Simulation summary

We ran r2SCAN+rVV10 with HSE06 band edges on a manganese interstitial defect in tetragonal gallium aluminum antimonide GaAlSb2 (space group No. 115) (atomically ordered alloy) (remark: not converged with the cell's size; a lower state may be missing; spin-orbit coupling matters here, and is left out; less sure for a partly filled d or f shell) and found that its charge-state transition level (+1/0) referenced to the VBM is 1.08 eV and its charge-state transition level (+1/0) under the CBM is 0.01 eV.

When MgCp2 adsorbed on α-cristobalite SiO2(101) with 4.9 F per nm² (0.61 intact molecules per nm²) is calculated with rev-vdW-DF2//r2SCAN+rVV10 (remark: not checked against measurements), the ΔE_ads (negative means binding) is -0.37 eV.

We ran optB88-vdW//rev-vdW-DF2 on RuCl2(CO)3 on Ru(0001) with 13.2 preadsorbed Al atoms per nm² (slab area 1.59 × 10⁻¹⁴ cm² per cell) (remark: the same calculation in rev-vdW-DF2 missed its lab check on clean surfaces; an adsorbed state may be short-lived; it may split as it lands; the search may have missed a lower arrangement of the layer; the clean surface's cell may differ in width) and found that its adsorption energy penalty vs. the clean surface (positive = weaker binding) is 0.84 eV.

We ran GGA-PBEsol on an isolated C adatom on Os(0001) (remark: not checked against measurements) and found that its adatom binding energy relative to the free atom (negative = bound) is -8.261 eV.

We ran harmonic transition-state theory on r2SCAN+rVV10//rev-vdW-DF2 on the reaction Cu(CF2C(O)CHC(CF3)O)(hfac)* → Cu(CF2C(O)CHC(CF3)O)* + hfac* on Al/Cu-terminated η2-CuAl(001) (axes b < c < a) (hfac: hexafluoroacetylacetonate) (remark: the same calculation in rev-vdW-DF2 missed its lab check on barriers; only an estimate, as no saddle converged; further bonds break past the saddle) and found that its log10 kf(200 °C) in s⁻¹ is 6.4, its log10 kf(300 °C) in s⁻¹ is 7.6, its log10 kf(400 °C) in s⁻¹ is 8.4 and its log10 of the backward rate constant in site⁻¹ s⁻¹ at 300 °C and unit coverages is 3.8.

When In on Al's site near the interface of amorphous Al2O3 on amorphous InGa3Zn2O8 (0.0 Å into the amorphous InGa3Zn2O8 from interface 2, at a site bonded to 4 O) is calculated with HSE (remark: one site in one model; involves a charge at which the stack's own anions bond to each other; not converged with the cell's size; this method missed its lab check), the defect level (+2/0) above EV of a-InGa3Zn2O8 is 1.09 eV, the E_CBM(a-InGa3Zn2O8) − ε(+2/0) is 1.77 eV, the defect level (+2/0) above EV of a-Al2O3 is 0.72 eV and the E_CBM(a-Al2O3) − ε(+2/0) is 4.72 eV.

We ran r2SCAN+rVV10 on t-ZrO2 (P42/nmc) co-doped on the anion sublattice with 1.56% N and 1.56% H (relaxed lattice, Zr32O62NH simulation cell) (remark: this method missed its lab check) and found that its ΔE relative to the polar Pca2_1 phase is 25.1 meV per formula unit.

When iron substituting for gallium adjacent to hafnium substituting for gallium in monoclinic Ga2O3 (charge +1, spin 5/2, on the Ga site with 6 O at a mean 2.00 Å and the Ga site with 6 O at a mean 2.00 Å, about C1 symmetry, nucleus: O with 2 Ga at 1.84 Å and 1 Fe at 1.96 Å, 1.96 Å from the atom with the most spin) is calculated with r2SCAN on HSE06 geometries, the ¹⁷O CQ is 5.68 MHz and the net unpaired spin inside the atomic Voronoi polyhedron is 0.130 electrons.

We ran r²SCAN on a Si dangling bond (backed by two O and one Si) with added S near the interface of SiO2 on Si0.75Ge0.25(110) strained to Si (distance from interface 1 into the amorphous SiO2: 1.4 Å) (remark: one site in one model; the site was built around H, so may be tight; a lower structure may be missing; the passivant also bonds to other atoms; not checked against measurements) and found that its passivation reaction energy (negative if exothermic) exchanging atoms with orthorhombic S8 (Fermi level at mid-gap of Si0.75Ge0.25) is -1.32 eV and its passivation reaction energy (negative if exothermic) from H2S, releasing H2 (Fermi level at mid-gap of Si0.75Ge0.25) is -1.04 eV.

We ran LAK on r2SCAN geometries on a Ga atom (bonded to 4 O at 1.82 to 1.92 Å) (the lower in coupling of 2 such) in amorphous In-Ga-Zn oxide (In:Ga:Zn = 1:2:1) (defect-free, quenched sample 6) (remark: such values missed their lab check; a learned potential made the glass; the sign means little, as η is near 1) and found that its C_Q (e²qQ/h) of ⁷¹Ga is 11.6 MHz.

We ran r²SCAN on P-4m2 GaAlAs2 doped with 1.4×10²¹ cm⁻³ Be (12.5% of the Ga sites) (atomically ordered alloy, neutral dopants on a regular lattice, r2SCAN cell of the dopant-free crystal, SOC off) (remark: the same calculation in HSE06 missed its lab check) and found that its increase in the optical gap ΔEg,opt is 0.446 eV, its m*_opt (holes) is 0.518 m_0 and its unscreened plasma frequency is 1.91 eV.

We ran LDA on r2SCAN+rVV10 geometries on a shorted capacitor of polar (Pca21) Hf0.5Zr0.5O2 (001) between B-ended ZrB2(0001) electrodes (8 cation planes thick, ordered alloy, AlB2-type ZrB2 strained to fit the film, abrupt single-domain model, polarization counted from cubic fluorite) (remark: the same calculation in HSE06 missed its lab check) and found that its electron Schottky barrier height with polarization pointing toward the interface is 2.29 eV and its hole SBH at the interface on the head side of the polarization vector is 1.75 eV.

When an O atom (bonded to 1 In and 3 Zn at 1.97 to 2.13 Å) (the lower in coupling of 2 such) in amorphous In-Zn oxide (In:Zn = 1:5) (defect-free, quenched sample 6) is calculated with LAK on r2SCAN geometries (remark: such values missed their lab check; a learned potential made the glass), the ¹⁷O NMR quadrupolar coupling parameter C_Q is 1.93 MHz.

We ran collision theory for hard spheres 5 Å across on the gas-phase ligand exchange MoHF5 + BH3 → MoH2F4 + BH2F (remark: not checked against measurements; no saddle was found, and the real rate may be far lower; a second search found a slower path, over a saddle) and found that its upper limit to log₁₀ k at 100 °C (high-pressure limit, k in cm³ molecule⁻¹ s⁻¹) is -9.2, its upper limit to log₁₀ k at 200 °C (high-pressure limit, k in cm³ molecule⁻¹ s⁻¹) is -9.2, its upper limit to log₁₀ k at 300 °C (high-pressure limit, k in cm³ molecule⁻¹ s⁻¹) is -9.1 and its upper limit to log₁₀ k at 400 °C (high-pressure limit, k in cm³ molecule⁻¹ s⁻¹) is -9.1.

When gaseous Ru(C2H4)(CO)4 (name: tetracarbonyl(ethylene)ruthenium) is calculated with binary-encounter-Bethe (BEB) theory on G0W0 levels//ωB97X-D3(BJ) (remark: not checked against measurements), the peak electron-impact TICS is 23.6 Å² and the E(σ_max) for electron-impact ionization is 84 eV.

When the reaction Si-O + HBr → Si-Br + H-O of one molecule with one Si-O bond in amorphous SiOₓ with x = 1.75 (modelled as Si40O70) (at one 1.63 Å bond picked for a low transition state, with the attacked Si bonded to 3 O and 1 Si, and the leaving O to 2 Si at an angle of 129° to the bond) is calculated with transition-state theory on r2SCAN+rVV10 (remark: not checked against measurements; the glass is a bond-switching model; the highest of 2 saddles; rough, as the saddle's unstable mode wasn't resolved; no tunnelling or back reaction), the log₁₀ A (pre-exponential factor A in s⁻¹, with zero-point correction, 900 °C) is 10.5.

When a Zn atom (bonded to 4 O; 3.43 Å from the defect) at an O vacancy (charge 0; the missing O was bonded to 3 Ga; nearest metals Ga at 1.6 Å, Ga at 1.7 Å, Zn at 3.4 Å, Zn at 3.4 Å and Ga at 3.5 Å) in amorphous Ga-Zn oxide (Ga:Zn = 2:1) is calculated with LAK on r2SCAN geometries (remark: such values missed their lab check; a learned potential made the glass; includes a lasting rearrangement of the glass), the ⁶⁷Zn NQCC (C_Q) is -15.0 MHz.

When Os on Al's site in wurtzite AlN (space group P63mc) (charge +3, spin 1, about C3v symmetry, nucleus: Al with 4 N at 1.86 to 2.01 Å, 3.23 Å from the atom with the most spin, mean of 3 alike) is calculated with PBEsol on HSE06 geometries, the quadrupole coupling constant CQ(²⁷Al) is 11.0 MHz and the net unpaired spin inside the atomic Voronoi polyhedron is 0.015 electrons.

When an isolated 1.48 nm thick (01-12) slab of trigonal Pt-Al compound Pt2Al3 (space group No. 164) (at 300 K, for charge transport in the [2-1-10] direction in a slab of 21 atomic planes) is calculated with r²SCAN (remark: not checked against measurements), the G_ball/W (ΔEF = -0.2 eV) is 10.1 G₀/nm, the G_ball/W (ΔEF = -0.1 eV) is 10.3 G₀/nm, the G_ball/W (ΔEF = +0.1 eV) is 7.83 G₀/nm and the G_ball/W (ΔEF = +0.2 eV) is 7.29 G₀/nm.

We ran LAK on r2SCAN geometries on Zn2SnO4 (P4122) doped to 3.1×10²¹ cm⁻³ with Sb on the Zn sublattice (12.5% of sites) (periodic neutral impurity centers of point group 2, first coordination shell of 4 O, pristine r2SCAN lattice vectors, non-SOC calculation) (remark: not checked against measurements; its carriers are neither clearly free nor bound) and found that its relative conduction band velocity at EF assuming one electron per dopant (doped over undoped, with the dopant-array band-folding correction) is 0.76, its Bloch character of the unfolded conduction band at the filling level for one electron per dopant atom is 66 %, its Sb character of the CB (at EF for 1 e⁻ per dopant) is 11 % and its conduction-band character from the original atom on the dopant site before substitution, at the one-electron-per-dopant Fermi level is 3.6 %.

When a surface O atom (bonded to 2 Hf, and to Si of the adsorbate; 1.3 Å below the adsorbate-free surface's top heavy atom) beside intact adsorbed SiMe2Cl2 on HfO2 (amorphous, 6.7 surface OH per nm²) (coverage 0.84 × 10¹⁴ cm⁻²) is calculated with r2SCAN on r2SCAN+rVV10 geometries (remark: one small patch, and a learned potential made the glass; at best metastable, as a reacted form is lower; a bond of the surface opens), the Bader effective charge of oxygen in the ground state is -1.50 e and the Bader atomic charge q(O) in the core-hole final state, hole charge counted is -0.89 e.

When H_i in a-InGaSnZnO (In:Ga:Sn:Zn = 2:1:1:2) (number of atoms: 145, sample index: 6, Fermi level: CBM, reference: ½H2) is calculated with HISS (remark: a learned potential made the glass; not checked against measurements), the defect formation energy at the lowest-energy site, q = +1 is -1.19 eV and the lowest formation energy over sites at charge -1, considering only hydride configurations at -1 is 0.39 eV.

When Zn_5/1T-PtSe2 (monolayer) (most favorable adsorption geometry found, cluster unreacted with the surface) is calculated with r2SCAN+rVV10 (remark: this method missed its lab check; the flat form isn't level), the binding energy per atom relative to isolated adatoms (positive = bound) is 0.36 eV, the E_detach (one atom to an isolated adatom) is 0.61 eV, the E_form per atom (vs. bulk metal) is 0.99 eV, the energy released per atom on forming the adsorbed cluster from free gas-phase atoms (positive if exothermic) is 0.70 eV and the binding energy relative to separate adsorbed clusters of 3 and 2 atoms (positive if bound) is 0.85 eV.

We ran HSE06-D3(BJ)//r2SCAN+rVV10 on the reaction O-Ta(NMe2)4* + H2O → O-Ta(NMe2)3(OH)* + HNMe2 (co-reactant's ligand exchange; following O-H* + Ta(NMe2)5 → O-Ta(NMe2)4* + HNMe2; the grafted Ta is bonded to two O of the surface) on hydroxylated ZrO2(001) of the monoclinic phase, with 7.5 bridging OH groups per nm² (simulation box cross-sectional area: 1.07 nm2) (remark: the saddle covers only a later part of the step) and found that its theoretical transition-state bandgap of the thin slab with surface states included is 3.69 eV.